Calculated properties

## orthorhombic LaSc3As2P2 in Cmm2, orthorhombic, superlattice with a 2 + 2 repeat
MACE-MPA-0 (machine-learned potential) results
atomic volume: 21.9 Å³/atom

## tetragonal RuIrNi4Al2C in P4/mmm, tetragonal, superlattice with a 2 + 2 repeat
DFT (PBEsol) results
E_f: -0.34 eV/atom

## CrSCl, two-dimensional crystal, 2L, θ = 180°, Cl atop Cr
HISS results
maximum site-projected spin moment: 3.025 Bohr magnetons

## Ni2AsSe2, two-dimensional crystal
LDA (VWN) results
DOS within ~0.2 eV of E_F: 0.532 states/eV per atom